{"compound": "CdGaSbTe", "space_group": "R3m", "system": "native Ga interstitial", "method": "a hydrogen-like model (on r²SCAN+rVV10's band mass)", "remark": "a hydrogen-like estimate", "donor CTL below the CB minimum [eV]": 0.00, "deepest defect level measured from the nearest band edge [eV]": 0.00}
{"compound": "Mn2Ge3O8", "space_group": "C2/m", "method": "r²SCAN+U", "formation energy of the most stable exchange antisite pair [eV]": 2.85}
{"compound": "ZrIr", "space_group": "Cmcm", "method": "r2SCAN", "remark": "−2.89 eV on another face", "sulfur adsorption energy calculated with the r²SCAN functional [eV]": -2.66}
{"compound": "FeCo₅", "space_group": "P3̄m1", "method": "r²SCAN+rVV10", "total magnetic moment per atom [μB per atom]": 2.06}
{"compound": "Hf2ZrN4", "space_group": "Cmcm", "method": "r2SCAN", "ΔE_f [eV/atom]": -1.87}
{"compound": "Al₂GeS", "space_group": "Pna2₁", "method": "HSE06", "cell volume per atom [Å3/atom]": 22.0}
{"compound": "wurtzite indium monoantimonide", "measured": "InSb (F-43m): cohesive energy 128.5 kcal/mol, or 2.786 eV per atom; InSb (cubic, F-43m): density 5.775 g/cm³ (300 K)", "method": "r2SCAN", "ρ [g/cm³]": 5.58, "energy relative to competing phases [meV atom⁻¹]": 10, "cohesion energy [eV/atom]": 2.71}
{"compound": "InNbO4", "space_group": "C2/m", "method": "r2SCAN", "ρ [g/cm³]": 5.26, "energy relative to competing phases [meV atom⁻¹]": 45, "cohesion energy [eV/atom]": 5.83}
{"compound": "Hf₂In₄Ga", "space_group": "P4/mbm", "system": "(310) slab", "method": "r2SCAN", "γ_surf [J/m^2]": 1.25}
{"compound": "La₄SiO₂", "space_group": "I4/mmm", "system": "(109) slab", "method": "r2SCAN", "γ_surf [J/m^2]": 0.72}
{"compound": "copper(I) dicyanamide", "space_group": "Cmcm", "system": "Cd interstitial", "method": "the study of a defect (r²SCAN+rVV10, against HSE06's band edges)", "defect formation energy at mid-gap under the most favorable growth conditions [eV]": 1.77, "formation energy of the interstitial with the Fermi level at midgap, referenced to the pure element [eV]": 1.56}
{"compound": "1T-hafnium(IV) sulfide", "method": "HSE06+D3", "total magnetic moment per atom [μB per atom]": 0.00}
{"compound": "Ti₃SiN₂", "space_group": "P6₃/mmc", "system": "(101̄2) slab", "method": "r2SCAN", "E_vac − E_F [eV]": 3.50}
{"compound": "Mg₂ZnO₃", "space_group": "Cmc2₁", "system": "(110) slab, slab: large", "method": "the study of adsorption in HSE06 (starting from r²SCAN's structures)", "remark": "at this coverage", "HSE06 adsorption energy of H [eV]": 0.852}
{"compound": "L12 ScGa₃", "method": "r2SCAN", "ρ [g/cm³]": 6.25, "cohesion energy [eV/atom]": 3.65, "density of states at the Fermi energy [per eV per atom]": 0.432}
{"compound": "SrPm₄S₅", "space_group": "R3̄m", "system": "neutral vacant S site", "method": "r2SCAN", "remark": "4f moments left out", "net magnetic moment of the vacancy supercell relative to the pristine supercell [Bohr magnetons]": 0.00}
{"compound": "K₂TeBr₂Cl₄", "space_group": "P2₁/c", "method": "G0W0 with spin-orbit coupling", "theoretical energy band gap [eV]": 3.93}
{"compound": "Bi14O20(SO4)", "space_group": "Cm", "method": "HSE06", "ΔE_f [eV/atom]": -1.18}
{"compound": "chalcopyrite cadmium tin diphosphide", "system": "(211) slab", "method": "r²SCAN+rVV10", "γ_surf [J/m^2]": 0.86}
{"compound": "Ge4SeS3", "space_group": "P-1", "system": "Co on Ge's site", "method": "the study of a defect in HSE06 (with r²SCAN+rVV10's lattice and size correction)", "acceptor transition level of the defect above the valence band maximum (HSE06) [eV]": 0.95, "HSE06 depth of the defect's deepest level from the nearer band edge [eV]": 0.69}
{"compound": "NaCdSbS₃", "space_group": "C2/c", "method": "r²SCAN+rVV10", "cell volume per atom [Å3/atom]": 22.8}
{"compound": "ZrMnFe", "space_group": "Cmcm", "method": "r2SCAN", "average surface energy of the equilibrium crystal shape [J/m^2]": 2.052, "equilibrium crystal shape (ECS) flatness": 1.03, "elongation of the equilibrium crystal habit": 1.05, "particle sphericity from the Wulff construction": 0.96, "E_f of a 5 nm nanoparticle [eV/atom]": 0.123}
{"compound": "MnCo₂Al₄", "space_group": "R3̄m", "method": "r2SCAN", "ρ [g/cm³]": 5.05, "energy relative to competing phases [meV atom⁻¹]": 22, "cohesion energy [eV/atom]": 4.27, "density of states at the Fermi energy [per eV per atom]": 0.33}
{"compound": "Ca2Ni7ZnP3", "space_group": "I-4m2", "method": "r2SCAN", "ρ [g/cm³]": 6.06, "energy relative to competing phases [meV atom⁻¹]": 9, "cohesion energy [eV/atom]": 4.38, "density of states at the Fermi energy [per eV per atom]": 0.45}